Simulation summary

tetragonal palladium vanadium oxide (PdV4O9) (P4/n, tetragonal), temperature: 300
functional: Boltzmann equation in PET-OMat, on a structure that the potential relaxed and DFT didn't
off-diagonal fraction κOD/κL at 300 K (phonon Boltzmann transport, MLFF): 10.73 %
relative weight of the four-phonon channel in the scattering of phonons that carry heat, from MLIP-based Boltzmann transport at 300 K: 8.9 %
mean free path above which phonons carry half of the heat at 300 K (Boltzmann transport, machine-learned potential): 10.4 nm
κ_lat (a axis, 300 K, MLIP-BTE): 6.83 W/(m·K)
MLIP-based phonon thermal conductivity in the b direction at 300 K from Boltzmann transport theory: 6.83 W/(m·K)
c-axis phonon thermal conductivity κph at T = 300 K (Boltzmann transport equation, MLFF): 11.14 W/(m·K)

tetragonal strontium calcium lead selenide (Sr2CaPbSe4) (P4/mmm, tetragonal)
functional: HSE06 hybrid DFT
calculated band-gap energy: 1.70 eV

(111) cubic intermetallic V3W surface (Pm-3n, cubic)
functional: r2SCAN meta-GGA
E_vac − EF: 3.96 eV

MgAl38SiSb40 (P-42m)
functional: r2SCAN+rVV10
enthalpy of formation: -0.21 eV atom⁻¹